Calculated properties

1. Be6 Li1 P6 Sc2 (P-31m, no. 162): DFT (r2SCAN) volume 14.1 Å³/atom
2. Mg3 N1 Sb1 (Pm-3m, no. 221): hybrid DFT (HSE06) volume 16.4 Å³/atom
3. Ga3 Li1 Ni2 (P6/mmm, no. 191): DFT (r2SCAN) energy of formation -0.25 eV/atom
4. Al1 Na1 O2 (P4/nmm, no. 129): DFT (r2SCAN) net moment 0.00 μB/atom
5. In1 Mg2 Y1 (P4/mmm, no. 123): DFT (r2SCAN) phonon-limited resistivity at 300 K along the best direction in r2SCAN 14.05 μΩ cm, ratio of the highest to the lowest resistivity by direction in r2SCAN 1.44, phonon-limited resistivity at 77 K by Ziman's formula in r2SCAN 2.78 μΩ cm, rise of the phonon-limited resistivity with temperature at 300 K in r2SCAN 0.35 % per K, Drude lifetime of the electrons at 300 K in r2SCAN 13.1 fs, plasma energy in r2SCAN 4.89 eV
6. KVMoO6 (Cm): at 0 K, r²SCAN largest clamped Pockels coefficient r 2.62 pm/V, largest clamped n³r over the permittivity along the field 3.04 pm/V, clamped n³r in the best direction 20.9 pm/V
7. Cs1 P1 Si1 Te1 (P21/c, no. 14): DFT (r2SCAN) electronic permittivity by r2SCAN 8.87
8. LiAlF4 (C2/c): DFT (r2SCAN) static permittivity 5.1